Computed values

When an O atom (of a hydroxyl; neighbours Zn at 2.03 Å (which has 4 O), Zn at 2.12 Å (4 O), Zn at 2.13 Å (4 O); H at 0.972 Å; 0.97 Å from the defect) at interstitial H (charge +1; as a hydroxyl; nearest metals Zn at 2.5 Å, Zn at 2.5 Å, Zn at 2.5 Å, Zn at 2.9 Å and Ga at 2.9 Å) in amorphous oxide of Ga and Zn in the atomic ratio 1:2 (spectrum broadened by 1 eV, photon energies calibrated using the experimental ZnO peak) is calculated with r2SCAN with half a core hole (remark: not checked against measurements; a learned potential made the glass), the O K-edge XANES peak height (absolute cross section, peak 1 of 2) is 1.46 Mb and the cross section at the 2nd of 2 maxima in the O K-edge NEXAFS is 0.57 Mb.

When an O atom (neighbours In at 2.05 Å (which has 4 O), In at 2.08 Å (5 O), In at 2.11 Å (5 O)) in In-Ga-Zn oxide (amorphous, 2:3:1 metal atomic ratio) (pristine structure from quench run 7, 1 eV line broadening, absolute energy scale set by the measured peak of ZnO) is calculated with r2SCAN with a full core hole (remark: not checked against measurements; a learned potential made the glass), the O K-edge XANES peak height (absolute cross section, peak 1 of 3) is 0.83 Mb, the cross section at the 2nd of 3 maxima in the O K-edge NEXAFS is 1.01 Mb and the O K-edge absorption cross section at the 3rd of 3 peaks is 0.87 Mb.

We ran r2SCAN with half a core hole on an O atom (neighbours Ga at 1.80 Å (which has 4 O), Ga at 1.83 Å (4 O), In at 2.17 Å (6 O)) in reduced-density amorphous InGaZnO4 (ρ = 5.53 g cm⁻³) (pristine structure from quench run 7, 1 eV line broadening, absolute energy scale set by the measured peak of ZnO) (remark: not checked against measurements; a learned potential made the glass) and found that its O K-edge XANES peak height (absolute cross section, peak 1 of 2) is 1.27 Mb and its cross section at the 2nd of 2 maxima in the O K-edge NEXAFS is 1.14 Mb.

When an O atom (neighbours Zn at 2.00 Å (which has 4 O), In at 2.12 Å (5 O), In at 2.17 Å (5 O), In at 2.42 Å (6 O); 2.68 Å from the defect) at an O vacancy (charge +2; the missing O was bonded to 2 In and 2 Zn; nearest metals Zn at 2.2 Å, Zn at 2.7 Å, In at 2.8 Å, In at 3.0 Å and Zn at 3.1 Å) in amorphous In-Zn oxide (In:Zn = 1:2) (1 eV broadening, energy scale calibrated to ZnO's measured peak) is calculated with r2SCAN with half a core hole (remark: not checked against measurements; a learned potential made the glass), the O K-edge XANES peak height (absolute cross section, peak 1 of 3) is 1.03 Mb, the cross section at the 2nd of 3 maxima in the O K-edge NEXAFS is 0.79 Mb and the O K-edge absorption cross section at the 3rd of 3 peaks is 0.84 Mb.

When an O atom (neighbours Ga at 1.82 Å (which has 4 O), Zn at 1.95 Å (4 O), Ga at 1.98 Å (5 O)) in In-Ga-Zn oxide (amorphous, 3:2:1 metal atomic ratio) (pristine structure from quench run 6, 1 eV line broadening, absolute energy scale set by the measured peak of ZnO) is calculated with r2SCAN with half a core hole (remark: not checked against measurements; a learned potential made the glass), the O K-edge XANES peak height (absolute cross section, peak 1 of 3) is 1.29 Mb, the cross section at the 2nd of 3 maxima in the O K-edge NEXAFS is 0.91 Mb and the O K-edge absorption cross section at the 3rd of 3 peaks is 0.41 Mb.